Computed values

crystal & space group & functional & result \\
\hline
AsRbTe$_2$Y$_2$ & P$\bar{3}$m1 & HSE & calculated E$_g$^dir 1.80 eV; calculated energy gap including spin-orbit interaction 0.37 eV \\
LiZn2VMoO8 & R3 & HSE & calculated E$_g$^dir 4.72 eV \\